Computed values

orthorhombic perovskite scandium orthoaluminate by DFT (PBEsol) -> largest O–ligand distance in the first coordination shell 2.311 Å
ZrSi2O6 [C222, no. 21], P = 6 GPa by DFT (r2SCAN) -> largest O–ligand distance in the first coordination shell 1.602 Å, volume strain εV -5.767 %
Mn3OF5 [P-1, no. 2] by DFT (PBEsol) (remark: not the ground state) -> largest O–ligand distance in the first coordination shell 1.933 Å
Ba2BiNbO6 [Amm2, no. 38], P = 7.5 GPa by DFT (r2SCAN) (remark: doubtful: the k-mesh, or the interpolation on it, may be too coarse) -> largest O–ligand distance in the first coordination shell 2.151 Å, volume strain εV -10.15 %